Simulation summary

Calculations on a Sb substitutional on Ge in argutite (GeO2) with a hydrogen-like model (on r2SCAN's band mass) (remark: a hydrogen-like estimate) yield a donor ionization energy of 0.02 eV and a deepest defect energy level (above the VBM or below the CBM, whichever is closer) of 0.02 eV.
Calculations on cubic Sc3TlO (space group Pm-3m) with the Boltzmann equation for a metal (r2SCAN, scaled by Ziman's formula, with PBEsol's spin-orbit correction) yield a phonon-limited electrical resistivity at 77 K from the Ziman formula of 3.75 uOhm cm.
With HSE06 with spin-orbit coupling where it matters, over all directions, we obtain for monoclinic Mg2Ge2As3P (space group C2) a me* of 0.16 m0.
Calculations on tetragonal RaSr3Zr4O12 (space group I4mm) with r2SCANh yield a volume per atom of 14.3 Å³ per atom.
With anisotropic Eliashberg theory in r2SCAN, we obtain for CaIn (space group I4/mmm) an anisotropic Eliashberg Tc (r2SCAN, with any spin-orbit correction) of 0.0 K.
With HSE06, we obtain for Mo3Zn2N (space group P4132) a calculated Eg of 0.00 eV.
Calculations on tetragonal BaSe3 (space group P-421m) with r2SCAN+rVV10 yield a K0 of 37 GPa.
Calculations on NdCoRuSi2 (space group I-4m2) with r2SCAN yield a volume per atom of 16.3 Å³ per atom.
Calculations on the (010) surface of orthorhombic Y7Cu2Te2 (space group Imm2) with r2SCAN+rVV10 yield a γ_surf of 0.99 J/m2.
With r2SCAN, we obtain for the (0001) surface of SrAlGe (space group P-6m2) a γ_surf of 0.87 J/m2.
With phonons at Γ and the response to a field (r2SCAN), we obtain for chalcopyrite CuAlS2 (space group I-42d) an εs (AMSET input) of 7.9 and an effective polar optical phonon energy ħω_po of 53 meV.
Calculations on filled Re3B-type V3PN (compare: mixture) with PBEsol yield a PBEsol band gap of 0.00 eV. When it is measured, the band gap is 0 eV (filled Re3B type, a metal, no gap).